Compound	Symmetry	Case	Functional	Energy relative to the unstrained cell [meV/atom]	Mean in-plane stress, positive in tension [GPa]
ordered Sc₀.₅Al₀.₅N	#115	(001) plane strained biaxially by -2%	r²SCAN	6.694	-4.345